Calculations on Ta2NbW8 (C2/m) (at 1.5 GPa) with PBEsol yield a DOS near EF (about ±0.4 eV) of 0.420 states/eV per atom. Calculations on ZrTaMo2S8 (#25) with r2SCAN+rVV10 yield a DOS near EF (about ±0.4 eV) of 0.469 states/eV per atom. Calculations on Ti4Ni4GeSi3 (Pm) (+1% uniaxial strain along [100], other dimensions held) with PBEsol yield a DOS near EF (about ±0.4 eV) of 0.541 states/eV per atom, an energy difference ΔE with respect to the unstrained lattice of 1.105 meV per atom and a longitudinal stress in uniaxial tension (+) or compression (−) of 2.849 GPa. With r2SCAN, we obtain for Co5PdAl6 (#65) a DOS near EF (about ±0.4 eV) of 0.380 states/eV per atom, a spin polarisation in the vicinity of the Fermi level of 38.79 % and a highest spin moment of any atom of 0.710 μ_B. With r2SCAN+SOC, we obtain for Nb10Mo (#12) (at 4 gigapascals) a DOS near EF (about ±0.4 eV) of 1.230 states/eV per atom. With BEEF-vdW, we obtain for RuTiTaO6 (#102) (biaxial ε∥ = -0.5%, (001) plane) a DOS near EF (about ±0.4 eV) of 0.322 states/eV per atom, a spin polarisation in the vicinity of the Fermi level of -70.26 % and a highest spin moment of any atom of 0.777 μ_B. Calculations on In2AlN2P (P3m1) with GAM yield a DOS near EF (about ±0.4 eV) of 0.045 states/eV per atom. Calculations on MoReTe4 (P21/m) with r2SCAN+D3(BJ) yield a DOS near EF (about ±0.4 eV) of 0.414 states/eV per atom. Calculations on Sc3As2Se (#15) with LDA yield a DOS near EF (about ±0.4 eV) of 0.357 states/eV per atom. With HSE06, we obtain for Ni8B3C (#89) (biaxial ε∥ = +1.2%, (110) plane) a DOS near EF (about ±0.4 eV) of 0.359 states/eV per atom, an energy difference ΔE with respect to the unstrained lattice of 3.047 meV per atom and an average in-plane stress (σxx + σyy)/2 (tensile > 0) of 4.792 GPa. With LDA, we obtain for PbSi5Ge6 (#156) (at 1.5 gigapascals) a DOS near EF (about ±0.4 eV) of 0.166 states/eV per atom. Calculations on Zr2Fe2Ir4CoNi3Ga4 (Fmm2) with r2SCAN yield a DOS near EF (about ±0.4 eV) of 0.498 states/eV per atom, a spin polarisation in the vicinity of the Fermi level of -1.87 % and a highest spin moment of any atom of 2.955 μ_B. With HISS, we obtain for Y4Au4SiGe3 (#8) (biaxial ε∥ = -2.4%, (010) plane) a DOS near EF (about ±0.4 eV) of 0.251 states/eV per atom. Calculations on FeGaIn (#47) (magnetic ordering: ferromagnetic) with PBEsol yield a DOS near EF (about ±0.4 eV) of 0.770 states/eV per atom, a spin polarisation in the vicinity of the Fermi level of -16.67 % and a highest spin moment of any atom of 0.342 μ_B. With HSE06, we obtain for Sr2Mg2ZnHg3Si4 (#1) a DOS near EF (about ±0.4 eV) of 0.126 states/eV per atom. Calculations on FeNi7B4 (#35) (+1.5% shear deformation between [001] and [010]) with OFR2 yield a DOS near EF (about ±0.4 eV) of 0.680 states/eV per atom, a spin polarisation in the vicinity of the Fermi level of -12.90 % and a highest spin moment of any atom of 1.944 μ_B.